Simulation summary

r2SCAN predicts that Ir2SiB [Pnma] has a volume per atom of 12.5 Å3/atom.

r2SCAN gives LiNiCoF6 [P42nm] a formation enthalpy of -2.44 eV atom⁻¹.

r2SCAN gives YbUO2N [Pnma] (remark: the magnetic order is undecided) a maximum local magnetic moment of 1.00 μ_B, a magnetic polarization J of 0.16 T, a magnitude of the spin polarisation P at the Fermi energy of 100 % and an E(lowest non-FM order) − E(FM) of 0.0 meV per magnetic atom.

r2SCAN+rVV10 gives NaRu2O4 [P-1] a volumetric mass density of 5.65 g/cm3, an energy relative to the most stable decomposition products of 65 meV/atom and a cohesive energy (E_coh) of 4.97 eV atom⁻¹.